Computed values

According to G0W0@ωB97X-D3(BJ)//ωB97X-D3(BJ), gaseous HfCpF2 (name: (cyclopentadienyl)difluorohafnium) (remark: not checked against measurements) has a binding energy of occupied level 19 (counted from the highest, with levels of like energy grouped) of 35.3 eV.

At the PBEsol level, the band of the symmetric N-H stretch of weakly hydrogen-bonded NH2 bonded to Hf and Si (mixed with the symmetric N-H stretch of weakly hydrogen-bonded NH2 bonded to Si; one mode per cell) at the reacting site after the step N-H* + HfCl4 → N-HfCl3* + HCl on amorphous Si3N4 with surface NH2 (4.3 nm⁻²) and NH (4.3 nm⁻²) (1.2 nm² supercell) (remark: one small patch, and a learned potential made the glass; the product may have lower forms) shows a mean length of the stretching bonds of 1.027 Å.

At the r2SCAN level, silicon on the lanthanum site adjacent to a vacancy on the oxygen sublattice in hexagonal La2O3 (charge +1, at a 4-fold site of O, C1 but nearly Cs symmetry, local vibrational mode: the highest of 3) shows a share of the mode's kinetic energy (on the defect's Si) of 0.40, a share of the mode's kinetic energy (on an O 1.71 Å from the defect's Si, the higher in share of 2 such) of 0.30, a share of the mode's kinetic energy (on an O 1.71 Å from the defect's Si, the lower in share of 2 such) of 0.25 and an angle of the motion from the c axis (for the defect's Si) of 87 degrees.

At the HSE06 level, O-deficient, C-doped monoclinic Hf0.5Zr0.5O2 (P21/c), 3.12% of anion sites holding C and 3.12% of O sites empty for charge neutrality (no applied stress, one SQS realization with cell contents Hf16Zr16C2O60) (remark: not checked against measurements) shows a mean optical permittivity of 4.59.

At the r2SCAN level, fluorine on the oxygen site adjacent to scandium on the magnesium site in rock-salt MgO (ground-state configuration in each charge state) (remark: the pair may not be bound; not checked against measurements) shows a lowest principal value of the elastic dipole (positive if it expands the crystal) (charge +2, Fermi level at the valence band top) of 8.9 eV, a middle principal value of the elastic dipole (positive if it expands the crystal) (charge +2, Fermi level at the valence band top) of 9.0 eV and a highest principal value of the elastic dipole (positive if it expands the crystal) (charge +2, Fermi level at the valence band top) of 9.0 eV.

At the r2SCAN level, interstitial O near the interface of SiO2 on Si3N4 (0.5 Å into the amorphous SiO2 from interface 2, bonded to 2 Si at charge +2, bonded to 2 Si at charge -2, Fermi level at the VBM of amorphous Si3N4, against O2 molecules) (remark: one site in one model; includes a wider rearrangement of the stack; the defect moves or rebonds away from this site; not converged with the cell's size; not checked against measurements) shows a formation energy (charge +2) of 0.04 eV.

At the PBEsol on r2SCAN geometries level, vacancy-assisted palladium migration in N1 Ta1 (P-6m2) (on the N sublattice, in a pair with one N vacancy) (remark: the same calculation in r2SCAN missed its lab check) shows an activation energy of diffusion at a fixed vacancy concentration of 2.73 eV.

According to HSE06 on r2SCAN geometries, an In atom (bonded to 7 O; to 6 O without the defect; 3.96 Å from the defect) at an O vacancy (charge 0; the missing O was bonded to 2 In and 2 Ga; nearest metals In at 1.8 Å, Ga at 1.8 Å, In at 2.1 Å, Ga at 2.3 Å and Ga at 3.7 Å) in amorphous In-Ga oxide (In:Ga = 2:1) (remark: such values missed their lab check, which had only other elements; a learned potential made the glass) has a quadrupole coupling C_Q of ¹¹⁵In of -184 MHz.

At the r2SCAN level, carbon on the oxygen site adjacent to lanthanum on the hafnium site in monoclinic HfO2 (P2_1/c) (O site type: 3 × Hf at mean 2.08 Å, spin polarization 0 μB at q = +3 and 1 μB at q = +2) (remark: it has rearranged away from the named sites; the host also self-traps holes; such values missed their lab check) shows an emission width at 0 K (hole capture at charge +2) of 0.60 eV.

At the PBEsol on r2SCAN geometries level, calcium on the ruthenium site in Al3 Ru2 (I4/mmm) (remark: not checked against measurements) shows a solution energy (against bulk Ca and bulk Ru) of 3.31 eV.

At the r2SCAN level, an In atom (bonded to 3 O and 2 H; to 5 O without the defect; 1.86 Å from the defect) at an O vacancy with two H 4.1 and 4.2 Å away (charge 0; as two H on metals; the missing O was bonded to 4 In; the metals nearest to the vacant site are In at 2.3 Å, In at 2.6 Å, In at 2.6 Å, In at 2.8 Å and Zn at 3.0 Å) in amorphous ternary oxide containing indium and zinc in a mole ratio of 1 to 2 (remark: not checked against measurements; a learned potential made the glass; with the core hole its sign may differ) shows an initial-state In 1s binding-energy shift (relative to its element's mean in the defect-free film) of 0.38 eV and an initial-state In 1s binding-energy shift (relative to the same atom without the defect) of 0.14 eV.

According to ωB97M-V//ωB97X-D3(BJ), ion-pair production in the gas phase (e + Co(OAc)3 → Co(OAc)2⁺ + OAc⁻ + e) (remark: not checked against measurements) has a thermochemical threshold energy at 0 K of 7.84 eV.

According to r2SCAN, the recoil ejection of Cl from the surface of initially bare Mo(100), then modified (added Cl: 7.6 per nm²) (kick along the outward normal to the Cl atom, which has 2 Cl-Mo bonds to the surface and is outermost, 0.79 nm² cell at 0 K) (remark: this method missed its lab check on differences between elements' cohesive energies) has a frozen-atom removal energy (to take neutral Cl far away with every atom frozen) of 4.40 eV.

According to rev-vdW-DF2, the reaction CoH(PF3)4* → CoH(PF3)3* + PF3* on Si-terminated CoSi2(111) precovered with 4.0 CH3 per nm² (1.49 nm² cell) (remark: the barrier may be too high, as the path starts above the reactants' lowest state; the layer rearranges into a higher form than its reference, and a lower one may exist) has a Co-P distance in the transition state (breaking bond) of 3.36 Å, a magnitude of the transition state's imaginary frequency (rigid slab) of 36 cm-1, a net Bader charge on the adsorbate in the transition state of -0.69 e and a zero-point correction to the forward barrier of -0.12 eV.

According to r2SCAN+rVV10, the band of the rock of CH3 bonded to N (mixed with the antisymmetric N-C stretch of CH3 bonded to N; the 2nd highest in wavenumber of 3 such; 6 modes per cell) at the reacting site after the step Ti(NMe2)4 → Ti(NMe2)3* + NMe2* on Ru(0001) (clean) (1.0 nm² supercell) (remark: such values missed their lab check in r2SCAN+rVV10; the product may have lower forms) has a harmonic wavenumber of the band's lowest mode of 1121 cm-1 and a harmonic wavenumber of the band's highest mode of 1142 cm-1.

At the detailed balance with unit sticking on r2SCAN+rVV10//rev-vdW-DF2 level, AlF2I adsorbed on Al-terminated D023-ZrAl3(110) (remark: the same calculation in rev-vdW-DF2 missed its lab check on binding energies) shows a log10 of the desorption rate constant in s⁻¹ (200 °C) of -9.9, a log10 of the desorption rate constant in s⁻¹ (300 °C) of -5.1 and a log10 of the desorption rate constant in s⁻¹ (400 °C) of -1.8.

At the HSE06 level, Hf on In's site next to interstitial O in bixbyite In2O3 (Ia-3) (charge 0, spin 1/2, on the In site with 6 O at a mean 2.19 Å, about C1 symmetry, nucleus: In with 6 O at 2.12 to 2.27 Å, 2.58 Å from the atom with the most spin) (remark: this charge is never the stable one; the sign means little, as η is near 1) shows a quadrupole coupling eQVzz/h of ¹¹⁵In of -158 MHz and a field-gradient asymmetry η of 0.99.

According to transition-state theory on HSE06-D3(BJ)//r2SCAN+rVV10 with a ωB97M-V cluster correction, the etch step (*Si)SiF3 + Cl(g) → *Si• + SiClF3(g) (Cl• breaking the last Si-Si back bond; once the site has reacted with 2 F2) on Si(111), with one F on each top Si atom (1.15 nm² cell) (remark: r2SCAN+rVV10 missed its lab check on barriers; an adsorbed atom starts beneath the surface; its electronic state is in doubt; semilocal DFT tends to lower or remove radicals' barriers; without the halogen atom's spin-orbit coupling) has a log10 of the rate of crossing the barrier in s⁻¹ (from the gas at 1 Torr, per free site, 25 °C) of -0.8, a log10 of the rate of crossing the barrier in s⁻¹ (from the gas at 1 Torr, per free site, 250 °C) of 1.4 and a log10 of the rate of crossing the barrier in s⁻¹ (from the gas at 1 Torr, per free site, 600 °C) of 2.7.

According to PBEsol on HSE06 geometries, substitutional cobalt in diamond-cubic Ge (Fd-3m) (at the measured lattice, charge -2, spin 3/2, about Td symmetry, nucleus: Ge with 1 Co at 2.35 Å and 3 Ge at 2.45 Å, 2.35 Å from the atom with the most spin, mean of 4 alike) (remark: the isotropic part lacks core polarization) has an isotropic ⁷³Ge hyperfine coupling a of -13.2 MHz and an axial ⁷³Ge hyperfine coupling b (A∥ = a + 2b) of -0.69 MHz.

According to PBEsol on rescaled r2SCAN geometries, an added oxygen atom in amorphous ZrB2 (one simulation cell, top saddle of the lowest-energy percolating diffusion path, with B at 1.49 Å and Zr at 2.08, 2.11, 2.15 Å, ZPE neglected) (remark: not checked against measurements; a most stable site has a host atom moved to another place, and a lower one may have been missed; for H in metallic glasses such barriers are mostly above the measured ones; a learned potential made the glass) has an activation energy of diffusion of 2.55 eV.

At the HSE06 level, selenium on the oxygen site in baddeleyite (ZrO2) (O site type: 3 × Zr at mean 2.09 Å, spin polarization 0 μB at q = 0 and 1 μB at q = -1) shows a mass-weighted displacement ΔQ between the charge states (0/-1) of 1.77 amu^½ Å and a largest displacement of an atom between the charge states (0/-1) of 0.17 Å.

At the ωB97M-V/C-PCM//B3LYP-D4 level, H2SO5 oxidation of the Si–H bond in Si(OSiH3)2(SiH3)-H in water (cluster model of native oxide on Si) (3 more explicit waters, c(etchant) = 1 mol/L, etchant preassembled, oxidation in multiple steps) (remark: this method missed its lab check) shows a Gibbs energy of the reactant complex relative to the separated reactants (25 °C) of 36.0 kJ/mol, a Gibbs energy of the first transition state relative to the separated reactants (Si-O forms and 3 H transfers, 25 °C) of 83.9 kJ/mol, a Gibbs energy of the second transition state relative to the separated reactants (H-O forms, Si-H breaks, O-O breaks and 3 H transfers, 25 °C) of 129.6 kJ/mol and a Gibbs energy of the product complex relative to the separated reactants (25 °C) of -435.2 kJ/mol.

According to r2SCAN ΔSCF on r2SCAN+rVV10 geometries, a C atom (in C5HF6O2; bonded to H and 2 C) of reacted hexafluoroacetylacetone (enol) (split into C5HF6O2 (on Y) and H (on O)) on fluorinated bixbyite Y2O3(111), with 3.1 bridging F per nm² (coverage 0.52 per nm²) (remark: not checked against measurements; other products may be lower) has an initial-state part of the C 1s shift (relative to C bonded to H and 2 C in gaseous Hhfac) of -0.64 eV.

At the binary-encounter-Bethe (BEB) theory on G0W0 levels//ωB97X-D3(BJ) level, gaseous SbH2(NHMe) (name: dihydrido(methylamido)antimony) (remark: not checked against measurements) shows a total electron-impact ionization cross section at 10 eV of 0.204 Å², a total electron-impact ionization cross section at 12 eV of 0.923 Å², a total electron-impact ionization cross section at 15 eV of 2.46 Å², a total electron-impact ionization cross section at 20 eV of 5.16 Å², a total electron-impact ionization cross section at 30 eV of 8.70 Å² and a total electron-impact ionization cross section at 50 eV of 11.1 Å².

According to r2SCAN, an added chlorine atom in amorphous Ta50C25N25 (most favorable site in a single supercell, 2.44, 2.55, 2.56 and 2.76 Å from nearby Ta atoms, zero-point energy not included) (remark: not checked against measurements; a site's energy may be too low, if the glass itself settled; a most stable site has a host atom moved to another place, and a lower one may have been missed; a learned potential made the glass) has a solution energy at the most stable site (per atom, from Cl2 gas) of 0.01 eV.

According to LAK on r2SCAN geometries, an In atom (neighbours O at 2.11, 2.12, 2.17, 2.24 and 2.44 Å; nearest metal Ga at 3.10 Å; 2.47 Å from the defect) at an O vacancy with one H 3.4 Å away (charge 0; as H on metal; the missing O was bonded to 1 In, 2 Ga and 1 Zn; the metals nearest to the vacant site are In at 1.8 Å, Zn at 2.0 Å, Ga at 2.5 Å, Ga at 3.2 Å and Ga at 3.3 Å) in amorphous InGaZnO_x (In/Ga/Zn molar ratio 1/2/1) (remark: not checked against measurements; a learned potential made the glass; the isotropic part lacks core polarization; this form is never the stable one in HSE06) has an isotropic ¹¹⁵In hyperfine coupling of 41.7 MHz, a principal ¹¹⁵In hyperfine value (smallest in size) of 40.2 MHz, a principal ¹¹⁵In hyperfine value (middle in size) of 40.4 MHz and a principal ¹¹⁵In hyperfine value (largest in size) of 44.5 MHz.

According to r2SCAN ΔSCF on r2SCAN+rVV10 geometries, a C atom (in a molecule with no bond to the surface; bonded to O and 3 C; one of 4 alike) of intact adsorbed Hf(OtBu)4 on hydroxylated α-Al2O3(0001) surface with 15.3 bridging OH groups per nm² (adsorbed at a surface density of 0.73 × 10¹⁴ per cm²) (remark: not checked against measurements) has a core-level C 1s binding-energy shift (relative to C bonded to O and 3 C in gaseous Hf(OtBu)4) of -0.64 eV, an initial-state part of the C 1s shift (relative to C bonded to O and 3 C in gaseous Hf(OtBu)4) of 0.06 eV and a final-state (screening) part of the C 1s shift (relative to C bonded to O and 3 C in gaseous Hf(OtBu)4) of -0.70 eV.

At the DD-PBE0 on HSE06 geometries level, a zinc-on-gallium antisite adjacent to a vacancy on the oxygen sublattice in Ga1 In1 O4 Zn1 (P2/m) (row-ordered Ga/Zn, q = 0, S = 1/2, O site coordinated by 2 Ga and 2 Zn (mean distance 1.99 Å), approximately Cs symmetry) (remark: this charge is never the stable one) shows a net spin on all the Ga atoms of 0.04 electrons, a net spin on all the In atoms of 0.02 electrons, a net spin on all the O atoms of 0.37 electrons and a net spin on all the Zn atoms of 0.57 electrons.

At the HSE06 level, scandium on the aluminum site adjacent to zirconium on the aluminum site in wurtzite AlN (P6_3mc) (charge 0, spin 1/2, about C1 symmetry, nucleus: Al with 4 N at 1.88 to 1.89 Å, 3.2 Å from the atom with the most spin) (remark: the isotropic part lacks core polarization) shows an isotropic ²⁷Al hyperfine coupling a of 16.2 MHz and an axial ²⁷Al hyperfine coupling b (A∥ = a + 2b) of 0.76 MHz.

At the r2SCAN on HSE06 geometries level, Mg on B's site next to N on B's site in h-BN (P63/mmc) (at the measured lattice, charge +2, spin 1/2, about C1 symmetry, nucleus: B with 3 N at 1.43 to 1.46 Å, 1.43 Å from the atom with the most spin) (remark: in a test radical the isotropic part was over 25% off the all-electron value) shows an isotropic ¹¹B hyperfine coupling a of -17.3 MHz and an axial ¹¹B hyperfine coupling b (A∥ = a + 2b) of 5.00 MHz.

At the r2SCAN+rVV10 on rev-vdW-DF2 geometries level, an ordered monolayer of the amine C12H27N (R-NH2 → RNH2*, R = dodecyl) on bare tetragonal SrTiO3(001), SrO-ended (remark: this kind of calculation missed its lab check) shows a packing density with the lowest energy per molecule (out of 3.3 and 4.95) of 4.95 molecules/nm².

At the HISS level, nitrogen on the carbon site adjacent to oxygen on the carbon site in 4H-SiC (h and k C sites, moment 0 μB for q = +1 and 1 μB for q = 0, metastable structure for q = +1) (remark: one charge is never the lowest (negative U); such values missed their lab check) shows a relaxation energy (charge +1, from the geometry of charge 0) of 1.13 eV.